First-principles data

crystal & case & method & remark & result \\
\hline
near-interfacial V_O in an amorphous Al₂O₃/InGa₃Zn₂O₈ bilayer, both layers amorphous & a-Al₂O₃ side of interface 2, d = 0.4 Å & TASK & one site in one model; one charge is only metastable; a nearby site is lower; a lower state of another sort isn't counted; includes a wider rearrangement of the stack; a lower structure may be missing; the same calculation in HSE06 missed its lab check & transition level above valence band of amorphous InGa3Zn2O8 (+2/0) 2.90 eV \\
V_O–H complex near the a-HfO₂/a-InGa₃Zn₂O₈ interface & a-InGa₃Zn₂O₈ side of interface 1, d = 0.7 Å & HSE06 hybrid DFT & one site in one model; one charge is only metastable; the passivant doesn't stay bonded at the defect; its depth differs with its charge; this method missed its lab check & transition level above valence band of amorphous InGa3Zn2O8 (+3/+2) 4.38 eV; transition level above valence band of amorphous InGa3Zn2O8 (+3/+1) 3.13 eV \\